First-principles data

Crystal & Theory & Remark & Result \\
\hline
a-Lu$_{0.7}$Hf$_{0.3}$O$_{1.2}$N$_{0.3}$/GaN & r2SCAN with hybrid band edges & a learned potential made the glass & VBO (barrier for holes from GaN into Lu$_{0.7}$Hf$_{0.3}$O$_{1.2}$N$_{0.3}$) -0.144 eV \\
largely disordered TlV on top of a-ZrO$_{2}$, interfacial oxygen 7 nm⁻² & r2SCAN with HSE06 band edges & a learned potential made the glass; doubtful & p-SBH 3.512 eV \\